Computed values

Q: What does PBEsol on HSE06 geometries give for the As_{Ga}–Te_{As} pair in zinc-blende gallium monoarsenide (charge 0, spin 1/2, about C3v symmetry, nucleus: As with 3 Ga at 2.44 to 2.45 Å and 1 As at 2.51 Å, 2.51 Å from the atom with the most spin, mean of 3 alike) (remark: the isotropic part lacks core polarization; in a test radical the isotropic part was over 25% off the all-electron value)?
A: The isotropic ⁷⁵As hyperfine coupling a is 87.9 MHz and the axial ⁷⁵As hyperfine coupling b (A∥ = a + 2b) is 23.0 MHz.